- dissociation of adsorbed H2 into 2 adsorbed H on Si-terminated tetragonal WSi2(112) precovered with F at 7.2 atoms/nm², 1.24 nm² of surface per periodic cell: rev-vdW-DF2 (remark: the surface itself rearranges; may include a further rebuilding of the surface) H-H distance in the transition state (breaking bond) 0.91 Å, magnitude of the transition state's imaginary frequency (rigid slab) 582 cm-1, net Bader charge on the adsorbate in the transition state -0.24 e, zero-point correction to the forward barrier -0.01 eV